Formula  Space group  System  Theory  Result
Nb3TiC2N2  R3m, #160  neutral H at an interstitial site, periodic cell with 32 atoms  DFT-HSE06  density of states within about 0.4 eV of the Fermi level 0.234 states/eV per atom
PtNb4  Fmmm, #69  (100) surface, 6.9 Å thin film  DFT-PBEsol  density of states within about 0.2 eV of the Fermi level 1.419 states/eV per atom
Zn7S6Se  Imm2, #44  neutral antisite Se on the S sublattice (site 2 of 3), periodic cell with 28 atoms  DFT-r2SCAN  mean outward shift of the defect site's first shell of neighbours 0.084 Å; largest shift of a host atom 0.095 Å
FeRuTi6  -  thin film exposing the (100) face, thickness ≈ 11 Å, indexed as {110} in the underlying tetragonal cell, Co substituted for the outermost Fe  DFT-r2SCAN  calculated band gap 0.00 eV
Sn2BaTe3  Pmc21, #26  (110) surface, 8.2 Å thin film  DFT-PBEsol  surface energy 0.36 J/m²
SnSr4O6  R-3c, #167  -  optPBE-vdW  formation energy -2.74 eV per atom
Sn2Sb2Te5  P-3m1, #164  neutral Te vacancy (next to 3 Sb), pure-element reservoirs, 36-atom supercell  rev-vdW-DF2  formation energy 1.70 eV
NbW2TiO8  -  thin film exposing the (010) face, ~10 Å thick, indexed on the ordered crystal's axes, outermost O replaced by Se  DFT-r2SCAN  calculated band gap 0.00 eV
SnSrGe  P3m1, #156  Bi atom occupying a Sn lattice site, 1-in-9 replacement  PET-OMat-S (machine-learned potential)  substitution energy 0.52 eV
NbTi4CN4  I4/mmm, #139  neutral Ti vacancy (next to 6 N), periodic cell with 50 atoms  DFT-r2SCAN  density of states within about 0.4 eV of the Fermi level 0.363 states/eV per atom
Nb4C2SiGe  P-6m2, #187  P atom occupying a C lattice site, 1-in-8 replacement  OFR2  density of states within about 0.4 eV of the Fermi level 0.386 states/eV per atom
GaZr4N2S  P-6m2, #187  Bi atom occupying a Zr lattice site (site 2 of 2), 1-in-16 replacement  DFT-HSE06  density of states within about 0.4 eV of the Fermi level 0.307 states/eV per atom